DFT results

- Bi5SbS2Te7 [No. 8], isolated sheet, 1 monolayer: rVV10 conduction band minimum below the vacuum level 4.7 eV
- SrInClBr2 [P21/m], (010) surface, 9.4 Å film: r²SCAN valence band maximum below the vacuum level 5.9 eV